Task: estimate the r2SCAN+rVV10 result for a top Al atom (originally bonded to 5 F) carrying 1 TMEDA (TMEDA = tetramethylethylenediamine) on α-phase AlF$_3$(11$\bar{2}$0) (1.39 nm² cell).
Answer: Bader charge of the Al atom 2.63 e, total ligand charge by Bader partitioning 0.12 e, outward relaxation of the Al atom 0.24 Å, d$_{min}$(Al–surface) 1.80 Å and CN of Al to the surface (remaining bonds, excluding ligands) 4